{"compound": "ScPtGaAl", "space_group": "Cmc2_1", "system": "Ge(Al), on 1 of 8 sublattice sites", "method": "PET-OMat-S (machine-learned potential)", "substitution energy [eV]": 0.36}
{"compound": "CsLiHgSe2", "space_group": "I-4m2", "system": "Mg(Li), on 1 of 5 sublattice sites", "method": "MACE-MPA-0 (machine-learned potential)", "substitution energy [eV]": 0.10}
{"compound": "Ba3InSe4Br", "space_group": "Fmmm", "system": "Cl(Br), on 1 of 4 sublattice sites", "method": "BEEF-vdW", "remark": "doubtful: it includes the strain energy of another functional's geometry", "substitution energy [eV]": -0.41}
{"compound": "MoRu10Co", "space_group": "R-3", "system": "Ir(Co), on 1 of 4 sublattice sites", "method": "PBEsol", "substitution energy [eV]": -0.50}
{"compound": "Ba2PdCuN", "space_group": "P4/mmm", "system": "C substituting for N, 1 in 6", "method": "HSE06", "substitution energy [eV]": 2.52}
{"compound": "MgPb2S2Se", "space_group": "P3m1", "system": "Cl substituting for Se, 1 in 4", "method": "LDA", "substitution energy [eV]": -0.63}
{"compound": "reidite (zirconium(IV) silicate)", "space_group": "I4_1/a", "system": "C(O), on 1 of 16 sublattice sites", "method": "r2SCAN", "substitution energy [eV]": 8.60}
{"compound": "Sr5Ca2", "space_group": "C2/m", "system": "La(Ca), on 1 of 8 sublattice sites", "method": "r2SCAN+D3(BJ)-ATM", "remark": "doubtful: it includes the strain energy of another functional's geometry", "substitution energy [eV]": 0.61}
{"compound": "HfZrSn2S8", "space_group": "C2/m", "system": "As(S) (next to 1 Hf, 1 Sn and 1 Zr), on 1 of 32 sublattice sites", "method": "r2SCAN+D3(BJ)", "remark": "doubtful: it includes the strain energy of another functional's geometry", "substitution energy [eV]": 2.73}
{"compound": "MoPd7", "space_group": "Fmmm", "system": "Cu substituting for Pd (next to 2 Mo and 10 Pd), 1 in 28", "method": "HSE06", "remark": "doubtful: it includes the strain energy of another functional's geometry", "substitution energy [eV]": 0.25}
{"compound": "pyrite iridium(IV) oxide", "system": "P(O), on 1 of 16 sublattice sites", "method": "vdW-DF-C09", "remark": "doubtful: it includes the strain energy of another functional's geometry", "substitution energy [eV]": 2.45}
{"compound": "Ca2Cu3Ge", "space_group": "P6_3/mmc", "system": "Ga(Ge), on 1 of 6 sublattice sites", "method": "HSE06", "remark": "doubtful: it includes the strain energy of another functional's geometry", "substitution energy [eV]": 0.20}
{"compound": "MgHg2S3", "space_group": "Imm2", "system": "Ga substituting for Hg, 1 in 10", "method": "PBEsol", "substitution energy [eV]": -0.54}
{"compound": "Na2AgP", "space_group": "Cmcm", "system": "Ca(Na), on 1 of 16 sublattice sites", "method": "r2SCAN", "substitution energy [eV]": -0.44}
{"compound": "Ti13Nb3", "space_group": "Amm2", "system": "Hf(Ti) (site 1 of 7), on 1 of 26 sublattice sites", "method": "PBEsol", "substitution energy [eV]": 0.18}
{"compound": "SrIrGe2", "space_group": "C2/c", "system": "Na(Sr), on 1 of 8 sublattice sites", "method": "MACE-MPA-0 (machine-learned potential)", "substitution energy [eV]": 1.60}
{"compound": "ScGeTaO6", "space_group": "P4_2nm", "system": "Ti(Sc), on 1 of 4 sublattice sites", "method": "PBEsol", "substitution energy [eV]": 1.49}
{"compound": "ScTiNi4Al2", "space_group": "P4/mmm", "system": "In(Al) (14-fold site), on 1 of 8 sublattice sites", "method": "PBEsol", "substitution energy [eV]": 0.60}
{"compound": "SrZnC2N4", "space_group": "P21/m", "system": "S substituting for N (site 2 of 3), 1 in 16", "method": "PBEsol", "substitution energy [eV]": 2.19}
{"compound": "LaCoPdSb2", "space_group": "Cmme", "system": "Fe(Co), on 1 of 6 sublattice sites", "method": "PBEsol", "substitution energy [eV]": 0.56}
{"compound": "Cu3AsS4", "space_group": "P-43m", "system": "Ge(S), on 1 of 16 sublattice sites", "method": "LDA", "substitution energy [eV]": 1.49}
{"compound": "Pd5CuAs", "space_group": "P4/mmm", "system": "Al(As), on 1 of 4 sublattice sites", "method": "PBEsol", "substitution energy [eV]": -0.32}
{"compound": "PdNiAgIn2", "space_group": "P3m1", "system": "Zn(Pd) (next to 6 Ag, 2 In and 3 Ni), on 1 of 6 sublattice sites", "method": "WC", "remark": "doubtful: it includes the strain energy of another functional's geometry", "substitution energy [eV]": 0.12}
{"compound": "TiRuPtAl", "space_group": "P4mm", "system": "Zr substituting for Ti, 1 in 8", "method": "rev-vdW-DF2", "remark": "doubtful: it includes the strain energy of another functional's geometry", "substitution energy [eV]": 0.31}